Calculations on vacancy-mediated migration of K in NiSi (Pnma) (on Si's site, paired with a vacancy of Si, axes b < a < c) with PBEsol on r²SCAN geometries (remark: the same calculation in r2SCAN missed its lab check; an upper bound) yield a diffusion activation energy at constant vacancy concentration of 0.27 eV.